Calculated properties

| compound | symmetry | system | functional | result |
|---|---|---|---|---|
| Nb1 O5 Ta1 | Pmn21 | - | DFT (LDA) | a-axis length 3.811 angstrom; cell length b 3.868 angstrom; lattice constant c 12.90 angstrom; calculated density 6.179 g/cm³; average nearest-neighbor distance 1.886 angstrom; min. Nb–1NN distance 1.813 angstrom |
| Cd2AsPTe6 | Cm | -0.75% uniaxial strain along [010] | PBE+D3(BJ) | a-axis length 7.029 angstrom; cell length b 12.06 angstrom; lattice constant c 7.522 angstrom; calculated density 5.991 g/cm³; average nearest-neighbor distance 2.593 angstrom; min. Te–1NN distance 2.455 angstrom |
| CdZn3S4 | Pm | -2.4% biaxial strain in the (100) plane | DFT-PBEsol | a-axis length 6.455 angstrom; cell length b 3.759 angstrom; lattice constant c 6.561 angstrom; calculated density 4.556 g/cm³; average nearest-neighbor distance 2.321 angstrom; min. Zn–1NN distance 2.275 angstrom |
| Ge1 N2 O1 Si1 | Cc | - | DFT-PBEsol | a-axis length 9.148 angstrom; cell length b 5.646 angstrom; lattice constant c 4.991 angstrom; calculated density 3.730 g/cm³; average nearest-neighbor distance 1.699 angstrom; conventional unit-cell parameter β 90.69 degrees |